- amorphous HfO2 with 6.7 OH per nm², reaction Ru(tmm)(CO)3 → Ru(tmm)(CO)2* + CO (Ru(tmm)(CO)3 = tricarbonyl(trimethylenemethane)ruthenium) at a full inhibitor layer of acetic acid (bound by AcOH + OH* → C2H3O2* + H2O; 6.7 per nm²), 1.19 nm² cell: r2SCAN+rVV10 (remark: not checked against measurements; a structure isn't fully relaxed; a surface atom is drawn up, over an unknown barrier; from a constrained structure, not a true saddle; one patch of a glass that a learned potential made; other bonds change too) saddle-point energy relative to the isolated reactants 3.99 eV, activation energy E$_a$ referenced to the adsorbed state 4.63 eV, change in transition-state energy due to the inhibitor (inhibited − uninhibited, most favorable site on each) 3.28 eV
- pristine Ru(0001), reaction [C6H15O3Si]* + Ru(dmbd)(CO)3 → [C6H15O3Si]Ru(dmbd)(CO)2* + CO (Ru(dmbd)(CO)3 = tricarbonyl(2,3-dimethylbutadiene)ruthenium) at a full inhibitor layer of trimethoxy(propyl)silane (bound by Si(nPr)(OMe)3 → SiC6H15O3* + ½ H2; 1.9 per nm²), surface cell area 1.57 nm²: rev-vdW-DF2//r2SCAN+rVV10 (remark: not checked against measurements) saddle-point energy relative to the isolated reactants 1.29 eV, activation energy E$_a$ referenced to the adsorbed state 1.71 eV, reaction energy from the separated reactants to the adsorbed products 1.14 eV, reaction energy including product desorption, relative to the separated reactants 1.31 eV
- clean (100) surface of TiN, reaction W(CO)6 → W(CO)5* + CO* at a full inhibitor layer of butanethiol (bound by BuSH → C4H9S* + ½ H2; 5.6 per nm²), surface cell area 1.78 nm²: optB88-vdW//r2SCAN+rVV10 (remark: not checked against measurements; from a constrained structure, not a true saddle; the inhibitors move aside, over an unknown barrier; the reference layer relaxed to a lower form) saddle-point energy relative to the isolated reactants 5.21 eV, change in transition-state energy due to the inhibitor (inhibited − uninhibited, most favorable site on each) 6.06 eV
- bare W(110), reaction Hf(NMe2)4 → Hf(NMe2)3* + NMe2* (Hf(NMe2)4 = tetrakis(dimethylamido)hafnium) at a full inhibitor layer of acetylacetone (enol) (bound by Hacac → C5H7O2* + ½ H2; 2.7 per nm²), 1.48 nm² cell: optB88-vdW//r2SCAN+rVV10 (remark: not checked against measurements; an unconfirmed saddle; the inhibitors move aside, over an unknown barrier) saddle-point energy relative to the isolated reactants 1.17 eV, activation energy E$_a$ referenced to the adsorbed state 2.10 eV, change in transition-state energy due to the inhibitor (inhibited − uninhibited, most favorable site on each) 4.13 eV
- amorphous SiO$_2$ with 4.1×10¹⁴ OH/cm², reaction O-H* + Ru(tmm)(CO)3 → O-Ru(CO)3(tmm·H)* (Ru(tmm)(CO)3 = tricarbonyl(trimethylenemethane)ruthenium) at a full inhibitor layer of butanoic acid (bound by nPrCOOH + OH* → C4H7O2* + H2O; 3.4 per nm²), less one molecule per cell,, surface cell area 1.45 nm²: ωB97M-V//r2SCAN+rVV10 (remark: not checked against measurements; an unconfirmed saddle; one patch of a glass that a learned potential made; the slab has a lower form) saddle-point energy relative to the isolated reactants 0.37 eV, activation energy E$_a$ referenced to the adsorbed state 1.03 eV, change in transition-state energy due to the inhibitor (inhibited − uninhibited, most favorable site on each) 0.24 eV
- amorphous Si$_3$N$_4$ surface with 4.3 NH$_2$ nm⁻² and 4.3 NH nm⁻², reaction RuO4 → RuO4* (in which the surface's Si-N bond parts) at a full inhibitor layer of 2,2,6,6-tetramethyl-3,5-heptanedione (enol) (bound by Hthd + NH2* → C11H19O2* + NH3; 1.7 per nm²), surface cell area 1.16 nm²: optB88-vdW//r2SCAN+rVV10 (remark: not checked against measurements; a structure isn't fully relaxed; from a constrained structure, not a true saddle; its edge-sharing tetrahedra may be unusually reactive; its electronic state is in doubt; one patch of a glass that a learned potential made; other bonds change too; the slab has a lower form) saddle-point energy relative to the isolated reactants 3.20 eV, activation energy E$_a$ referenced to the adsorbed state 3.86 eV, change in transition-state energy due to the inhibitor (inhibited − uninhibited, most favorable site on each) 3.01 eV
- amorphous Al$_2$O$_3$ with 7.2×10¹⁴ OH/cm², reaction O-[C3H9Si]* + GaCl3 → O-GaCl2* + [C3H9Si]Cl at a full inhibitor layer of (dimethylamino)trimethylsilane (bound by SiMe3(NMe2) + H* → SiC3H9* + C2H7N; 2.7 per nm²), surface cell area 1.11 nm²: optB88-vdW//r2SCAN+rVV10 (remark: not checked against measurements; one patch of a glass that a learned potential made; the slab has a lower form) saddle-point energy relative to the isolated reactants 0.21 eV, activation energy E$_a$ referenced to the adsorbed state 1.48 eV, reaction energy from the separated reactants to the adsorbed products -0.13 eV, reaction energy including product desorption, relative to the separated reactants 0.29 eV
- hydroxylated monoclinic ZrO2(-111), with 4.5 bridging OH per nm², reaction [C2H3O2]* + Ru(tmm)(CO)3 → [C2H3O2]Ru(tmm)(CO)2* + CO (Ru(tmm)(CO)3 = tricarbonyl(trimethylenemethane)ruthenium) at a full inhibitor layer of acetic acid (bound by AcOH + OH* → C2H3O2* + H2O; 4.5 per nm²), 1.33 nm² cell: optB88-vdW//r2SCAN+rVV10 (remark: not checked against measurements) saddle-point energy relative to the isolated reactants 1.13 eV, activation energy E$_a$ referenced to the adsorbed state 2.02 eV, reaction energy from the separated reactants to the adsorbed products 0.77 eV, reaction energy including product desorption, relative to the separated reactants 1.24 eV